We ran PBEsol on CaBiF5 (No. 15) and found that its ΔEf is -3.02 eV per atom.
When chalcopyrite beryllium silicon nitride is calculated with LDA, the ΔEf is -1.58 eV per atom.
We ran r2SCAN on CoNiCu8 (No. 10) and found that its ΔEf is 0.04 eV per atom.
We ran LDA on Pb2ZnO3 (No. 71) and found that its ΔEf is -1.18 eV per atom.
When ZnCd2STe2 (No. 119) is calculated with PBEsol, the ΔEf is -0.44 eV per atom.
We ran r2SCAN on Ca2AgAs (No. 225) and found that its ΔEf is -0.81 eV per atom.
When Pb3Hf2ZrO9 (No. 156) is calculated with HSE06, the ΔEf is -2.56 eV per atom.
We ran HSE06 on SiWO5 (Amm2) (remark: doubtful: it includes the strain energy of another functional's geometry) and found that its ΔEf is -2.04 eV per atom.
When Y2CoNiIn4 (No. 38) is calculated with AM05, the ΔEf is -0.37 eV per atom.
When SbAs3N4O4 (P1) is calculated with PBEsol, the ΔEf is -0.14 eV per atom.
We ran LDA on In2S2Se (R-3m) and found that its ΔEf is -0.59 eV per atom.
We ran RPA@r2SCAN on Ti3PtB4 (No. 47) and found that its ΔEf is -0.99 eV per atom.